DFT results

Crystal, Space group, System, Theory, Lattice parameter a [Å], c [Å], Average bond length at the dopant site (3 nearest neighbors) [Å], Volume change per atom [%]
BaSi2 (barium disilicide), "P6/mmm, no. 191", "Pd substitutional on Si (Pd(Si)), 1 out of 24", r2SCAN meta-GGA, 4.120, 5.140, 2.375, 0.831